HSE06 run on MgC₂ in #136, point defect Ru_Mg, 1 of 16 replaced finished: substitution energy E_sub = 1.77 eV
optB86b-vdW run on auricupride (Cu₃Au), point defect Ge_Au, 1 of 8 replaced (remark: doubtful: it includes the strain energy of another functional's geometry) finished: substitution energy E_sub = 0.31 eV
LDA run on Ag2InGaSe2Te2 in C2, Sb substituting for Se, 1 in 8 (remark: doubtful: it includes the strain energy of another functional's geometry) finished: substitution energy E_sub = 1.31 eV
PBEsol run on CaLaAl2Si2 in P-3m1, Zr substituting for Ca, 1 in 4 finished: substitution energy E_sub = -0.11 eV
r2SCAN+D3(BJ) run on Cd₄NaAs₃ in #166, point defect Bi_Cd (4-fold site), 1 of 16 replaced finished: substitution energy E_sub = 1.50 eV
r2SCAN run on NbTiZr₂N₄ in #99, point defect C_N (next to 4 Nb, 1 Ti and 1 Zr), 1 of 16 replaced (remark: doubtful) finished: substitution energy E_sub = 0.83 eV
HSE06 run on Al₂NiRu₂Ti in #99, point defect Sn_Al (next to 5 Al, 4 Ni, 4 Ru and 1 Ti), 1 of 8 replaced finished: substitution energy E_sub = 1.12 eV
PBEsol run on Mg₂SiO₄ in #227, point defect Ir_Si, 1 of 4 replaced finished: substitution energy E_sub = 9.87 eV
r2SCAN run on 1T-TiTe2 in P-3m1, Sn substituting for Te, 1 in 18 (remark: doubtful: it includes the strain energy of another functional's geometry) finished: substitution energy E_sub = 1.99 eV
HSE06 run on cation-ordered orthorhombic TiZnN₂, point defect In_Ti, 1 of 8 replaced (remark: doubtful: it includes the strain energy of another functional's geometry) finished: substitution energy E_sub = 6.41 eV
r2SCAN+SOC run on NiV2S4 in P-1, Cd substituting for V, 1 in 10 (remark: doubtful: it includes the strain energy of another functional's geometry) finished: substitution energy E_sub = 3.16 eV
HSE06 run on InPd₆Ti in #123, point defect Nb_Ti, 1 of 4 replaced finished: substitution energy E_sub = 0.54 eV
MS1 run on Sc2ZrAlC in P4/mmm, B substituting for C, 1 in 6 (remark: doubtful: it includes the strain energy of another functional's geometry) finished: substitution energy E_sub = 1.23 eV
MACE-MPA-0 (machine-learned potential) run on HfCs₂BrI₅ in #107, point defect Sr_Cs, 1 of 8 replaced finished: substitution energy E_sub = -0.01 eV
rMS-RPBEl run on BiPd₃ in #51, point defect P_Bi (site 2 of 2), 1 of 8 replaced finished: substitution energy E_sub = 0.49 eV
r2SCAN+rVV10 run on In₃Se₄ in #166, point defect Mn_In (3-fold site), 1 of 12 replaced (remark: doubtful: it includes the strain energy of another functional's geometry) finished: substitution energy E_sub = -0.33 eV